We ran DFT-r2SCAN on the (110) surface of Sr2Ag2Al (space group Immm) and found that its surface energy is 0.62 J/m2.

When the (100) facet of calcium orthogermanate (space group Fd$\bar{3}$m, no. 227) is calculated with DFT-r2SCAN, the surface energy is 0.88 J/m2.

We ran r2SCAN+rVV10 on the (10-10) surface of Nd3AgSiS7 (space group P63) and found that its surface energy is 0.82 J/m2.

When the (010) facet of Rb$_{2}$LiPO$_{4}$ (space group Cmc2$_{1}$, no. 36) is calculated with r2SCAN+rVV10, the surface energy is 0.31 J/m2.

We ran DFT-r2SCAN on the (100) facet of HfRuBi (space group F$\bar{4}$3m, no. 216) and found that its surface energy is 1.25 J/m2.

When the (102) facet of Cr$_{2}$MnFeAl$_{2}$ (space group P4mm, no. 99) is calculated with DFT-r2SCAN, the surface energy is 1.96 J/m2.

We ran DFT-r2SCAN on the (110) facet of GaAlTe$_{3}$ (space group Cc, no. 9) (remark: may be polar) and found that its surface energy is 0.42 J/m2.

We ran DFT-r2SCAN on the (10-11) surface of Hf3Co8Cu (space group R3m) and found that its surface energy is 2.42 J/m2.

When the (11-21) surface of Ta5N6 (space group P63/mcm) is calculated with DFT-PBEsol, the surface energy is 2.48 J/m2.

When the (110) facet of Sr$_{16}$Rh$_{8}$Ta$_{7}$AsO$_{48}$ (space group I4/m, no. 87) is calculated with DFT-r2SCAN (remark: may be polar), the surface energy is 1.42 J/m2.

When the (331) facet of Cd$_{4}$SeS$_{3}$ (space group P$\bar{4}$3m, no. 215) is calculated with DFT-r2SCAN, the surface energy is 0.56 J/m2.

When the (201) facet of Bi$_{5}$Cu$_{4}$S$_{10}$ (space group C2/m, no. 12) is calculated with r2SCAN+rVV10, the surface energy is 0.48 J/m2.

When the ($\bar{3}$11) facet of PdHf$_{14}$ZrO$_{32}$ (space group P1, no. 1) is calculated with DFT-r2SCAN (remark: may be polar), the surface energy is 1.45 J/m2.

When the (103) surface of ZrCo2Si2 (space group I4/mmm) (no spin) is calculated with DFT-r2SCAN, the surface energy is 2.18 J/m2.

We ran DFT-r2SCAN on the (110) facet of Ni$_{3}$Ga$_{7}$ (space group Im$\bar{3}$m, no. 229) (non-spin-polarized) and found that its surface energy is 1.29 J/m2.

When the (101) facet of Tb$_{6}$Ni$_{2}$Ga (space group Immm, no. 71) (non-spin-polarized) is calculated with DFT-r2SCAN, the surface energy is 1.11 J/m2.